Computed values

| Compound | Symmetry | Method | Result |
|---|---|---|---|
| GaInPtYb | Pnma, orthorhombic | r2SCAN | formation enthalpy -0.85 eV per atom |
| ordered Cd₀.₅Zn₀.₅GeN₂ | I4̄, tetragonal | r2SCAN | average volume per atom 12.3 Å3/atom |